crystal, symmetry, method, volume [Å³/atom]
monoclinic Cd2Sn2SiO8, "C2/m, No. 12", r²SCAN, 13